DFT results

stannite Cu2HgSnS4 | SevenNet-l3i5+D3(BJ) (machine-learned potential) | cell volume per atom: 21.1 Å^3/atom
demicheleite-(Br) (bismuth thiobromide) in Pnma, +1.5% biaxial strain in the (100) plane | PBE+D3(BJ) | largest Bi–ligand distance in the first coordination shell: 3.055 Å | perpendicular strain ε⊥ along the (100) normal: -1.221 %